Simulation summary

[r2SCAN] NdVGe₃ (P6₃/mmc, hexagonal): mean Bader basin volume V_Bader of Nd = 19.4 Å³, mean Bader basin volume V_Bader of V = 11.7 Å³, mean Bader basin volume V_Bader of Ge = 21.7 Å³
[r2SCAN] AuSc₄Se₃ (P2/c, monoclinic): mean Bader basin volume V_Bader of Au = 32.8 Å³, mean Bader basin volume V_Bader of Sc = 11.4 Å³, mean Bader basin volume V_Bader of Se = 29.4 Å³
[r2SCAN] MnIr2Ga4 (R-3m): mean Bader basin volume V_Bader of Mn = 10.7 Å³, mean Bader basin volume V_Bader of Ir = 21.7 Å³, mean Bader basin volume V_Bader of Ga = 13.0 Å³
[r²SCAN+rVV10] Ba2BiFeSe5 (Pnma): mean Bader basin volume V_Bader of Ba = 27.4 Å³, mean Bader basin volume V_Bader of Bi = 25.2 Å³, mean Bader basin volume V_Bader of Fe = 12.6 Å³, mean Bader basin volume V_Bader of Se = 34.7 Å³
[r2SCAN] AgBi(SO₄)₂ (R3̄, rhombohedral): mean Bader basin volume V_Bader of Ag = 18.9 Å³, mean Bader basin volume V_Bader of Bi = 17.5 Å³, mean Bader basin volume V_Bader of S = 3.5 Å³, mean Bader basin volume V_Bader of O = 14.0 Å³
[r2SCAN] LaPdZnAl₂ (Imm2, orthorhombic): mean Bader basin volume V_Bader of La = 22.8 Å³, mean Bader basin volume V_Bader of Pd = 28.0 Å³, mean Bader basin volume V_Bader of Zn = 18.5 Å³, mean Bader basin volume V_Bader of Al = 15.9 Å³
[r2SCAN] Ba₂Pd₃Au (R3̄m, rhombohedral): mean Bader basin volume V_Bader of Ba = 23.5 Å³, mean Bader basin volume V_Bader of Pd = 21.1 Å³, mean Bader basin volume V_Bader of Au = 23.2 Å³
[r2SCAN] ScZn₂Sn₂ (Cmcm, orthorhombic): mean Bader basin volume V_Bader of Sc = 12.5 Å³, mean Bader basin volume V_Bader of Zn = 16.1 Å³, mean Bader basin volume V_Bader of Sn = 26.8 Å³